We ran r²SCAN+rVV10 on Sr₂CeO₄ (distrontium cerate) in Pbam, no. 55 and found that its mean specific surface energy of the Wulff polyhedron is 1.10 J/m^2, its Wulff area ratio A_{hkl}/A_total for the dominant form is 31 %, its flatness of the minimum-surface-energy crystal shape is 1, its Wulff shape elongation is 1.17, its ECS sphericity is 0.93 and its formation energy at a particle size of 5 nm is -3.245 eV atom⁻¹. When Ti₅Si₃ (pentatitanium trisilicide) in P6₃/mcm, no. 193 is calculated with r2SCAN, the mean specific surface energy of the Wulff polyhedron is 2.27 J/m^2, the Wulff area ratio A_{hkl}/A_total for the dominant form is 33 %, the flatness of the minimum-surface-energy crystal shape is 1.15, the Wulff shape elongation is 1, the ECS sphericity is 0.97 and the formation energy at a particle size of 5 nm is -0.533 eV atom⁻¹. When Ga₂Si₂O₇ in C2/c, no. 15 is calculated with r²SCAN+rVV10, the mean specific surface energy of the Wulff polyhedron is 1.13 J/m^2, the Wulff area ratio A_{hkl}/A_total for the dominant form is 59 %, the flatness of the minimum-surface-energy crystal shape is 1.41, the Wulff shape elongation is 1.12 and the formation energy at a particle size of 5 nm is -2.510 eV atom⁻¹. We ran r2SCAN on Hf₄TaN₄ in I4/m, no. 87 and found that its mean specific surface energy of the Wulff polyhedron is 1.86 J/m^2, its Wulff area ratio A_{hkl}/A_total for the dominant form is 62 %, its flatness of the minimum-surface-energy crystal shape is 1.04, its Wulff shape elongation is 1, its ECS sphericity is 0.83 and its formation energy at a particle size of 5 nm is -1.421 eV atom⁻¹. When NaCN₂H (sodium hydrogen cyanamide) in Pbcm, no. 57 (face: (0 1 0)) is calculated with r2SCAN, the mean specific surface energy of the Wulff polyhedron is 0.29 J/m^2, the flatness of the minimum-surface-energy crystal shape is 1.02, the Wulff shape elongation is 1.67, the ECS sphericity is 0.906, the formation energy at a particle size of 5 nm is -0.321 eV atom⁻¹ and the relative area of the {010} form in the equilibrium morphology is 0.0 %. We ran r2SCAN on Ta₃SiC in Cmcm, no. 63 and found that its mean specific surface energy of the Wulff polyhedron is 2.22 J/m^2, its Wulff area ratio A_{hkl}/A_total for the dominant form is 66 %, its flatness of the minimum-surface-energy crystal shape is 1.01, its Wulff shape elongation is 1.37, its ECS sphericity is 0.86 and its formation energy at a particle size of 5 nm is -0.404 eV atom⁻¹. When Y₄AlSe₂ in R3̄m, no. 166 is calculated with r2SCAN, the mean specific surface energy of the Wulff polyhedron is 0.82 J/m^2, the flatness of the minimum-surface-energy crystal shape is 1, the Wulff shape elongation is 1.08, the ECS sphericity is 0.87 and the formation energy at a particle size of 5 nm is -1.031 eV atom⁻¹. We ran r2SCAN on YV6Ge6 in P6/mmm and found that its mean specific surface energy of the Wulff polyhedron is 1.96 J/m^2, its flatness of the minimum-surface-energy crystal shape is 1, its Wulff shape elongation is 1.02, its ECS sphericity is 0.95 and its formation energy at a particle size of 5 nm is -0.235 eV atom⁻¹. When AlB2-type zirconium diboride is calculated with r2SCAN, the mean specific surface energy of the Wulff polyhedron is 3.076 J/m^2, the flatness of the minimum-surface-energy crystal shape is 1, the Wulff shape elongation is 1, the ECS sphericity is 0.94 and the formation energy at a particle size of 5 nm is -0.811 eV atom⁻¹. When Sc3SnO in Pm-3m is calculated with r²SCAN+rVV10, the mean specific surface energy of the Wulff polyhedron is 1.207 J/m^2, the Wulff area ratio A_{hkl}/A_total for the dominant form is 42 %, the flatness of the minimum-surface-energy crystal shape is 1, the Wulff shape elongation is 1, the ECS sphericity is 0.95 and the formation energy at a particle size of 5 nm is -1.497 eV atom⁻¹. We ran r²SCAN+rVV10 on MgAl₂SiN₄ in Pmn2₁, no. 31 and found that its mean specific surface energy of the Wulff polyhedron is 2.63 J/m^2, its flatness of the minimum-surface-energy crystal shape is 1.109 and its formation energy at a particle size of 5 nm is -1.319 eV atom⁻¹. We ran r²SCAN+rVV10 on La₄Bi₂Te in I4/mmm, no. 139 and found that its mean specific surface energy of the Wulff polyhedron is 0.70 J/m^2, its flatness of the minimum-surface-energy crystal shape is 1.2, its Wulff shape elongation is 1 and its formation energy at a particle size of 5 nm is -1.082 eV atom⁻¹.